Formula	Space group	System	Method	Remark	min. optical phonon freq. at Γ (imag. as negative) [cm-1]
LiAuTe	No. 70	-	PBE+D3(BJ)	-	-37.87
LiFeN	No. 186	uniaxially strained by +0.75% along [0001]	MACE-MPA-0 (machine-learned potential)	doubtful: it relaxed to a cell whose proportions differ from the given one's by over 8%	20.31
GeBi2SeTe3	Imm2	-	PET-OMat-S (machine-learned potential)	-	-67.54
SiGe	No. 25	-	PBE	-	76.93